Calculated properties

Calculations on SnCd2Ag4In (R-3m) with DFT (PBE) yield a formation energy from the elements of 0.0 eV atom⁻¹.

Calculations on MnKI3 (P6_3/mmc) with SevenNet-l3i5 (machine-learned potential) yield a formation energy from the elements of -1.0 eV atom⁻¹.

With PBE+D3(BJ), we obtain for BiAlO3 (R-3) a formation energy from the elements of -2.1 eV atom⁻¹.

With r2SCAN meta-GGA, we obtain for Mg6S5Se (P3m1) (remark: doubtful: it includes the strain energy of another functional's geometry) a formation energy from the elements of -1.6 eV atom⁻¹.

Calculations on GeBiGaSe4 (I-4m2) with DFT (PBE) yield a formation energy from the elements of -0.2 eV atom⁻¹.

Calculations on ZrSeTe (P-6m2) with DFT (PBEsol) (remark: doubtful: it includes the strain energy of another functional's geometry) yield a formation energy from the elements of -1.0 eV atom⁻¹.

Calculations on Cu4Mn5Dy9 (Pmmm) with DFT (PBE) yield a formation energy from the elements of 0.0 eV atom⁻¹.

Calculations on ReMo2TaS8 (P2/m) with r2SCAN+rVV10 (remark: doubtful: it includes the strain energy of another functional's geometry) yield a formation energy from the elements of -0.8 eV atom⁻¹.

Calculations on Cd4SSeTe2 (Pm) with rSCAN (remark: doubtful: it includes the strain energy of another functional's geometry) yield a formation energy from the elements of -0.5 eV atom⁻¹.

Calculations on InAuO (P4222) with r2SCAN meta-GGA yield a formation energy from the elements of -0.3 eV atom⁻¹.

Calculations on NiIrPt2Si4 (Pm) with DFT-LDA (remark: doubtful: it includes the strain energy of another functional's geometry) yield a formation energy from the elements of -0.7 eV atom⁻¹.

Calculations on PtRbCsCl3Br3 (R3m) with DFT (PBE) yield a formation energy from the elements of -1.2 eV atom⁻¹.

With PET-MAD-S 1.6 (machine-learned potential), we obtain for Hg2BiCl (R3m) a formation energy from the elements of -0.2 eV atom⁻¹.

With DFT (PBEsol), we obtain for GaIn2As3 (P3m1) a formation energy from the elements of -0.2 eV atom⁻¹.

With revPBE, we obtain for BaTiF6 (P2/m) (remark: doubtful: it includes the strain energy of another functional's geometry) a formation energy from the elements of -3.0 eV atom⁻¹.

Calculations on FeMn2Pt (Pmmm) with PET-OMat-S (machine-learned potential) (remark: not the ground state) yield a formation energy from the elements of -0.1 eV atom⁻¹.

Calculations on Cd2CrMnF10 (P21/c) with PBE+U yield a formation energy from the elements of -2.7 eV atom⁻¹.

Calculations on Sc3GaN4 (C2/m) with DFT (PBEsol) yield a formation energy from the elements of -1.5 eV atom⁻¹.

With BLYP, we obtain for Ti3NbSi2Ge2 (Pmmm) a formation energy from the elements of -0.2 eV atom⁻¹.